cubic BAs (space group No. 216), +1.6% uniaxial strain parallel to [110]
functional: HSE06
theoretical smallest direct gap: 3.952 eV
strain energy: 3.411 meV atom⁻¹
σ_uniaxial (tensile > 0): 5.014 GPa
experiment: unstrained BAs (F-43m): smallest direct gap = 4.12 eV (298 K, ellipsometry)

ReSn4 (space group No. 69), lattice fixed to that of MnSn4
functional: HSE12s
average DOS within approximately ±0.4 eV of the Fermi level: 0.322 states/eV per atom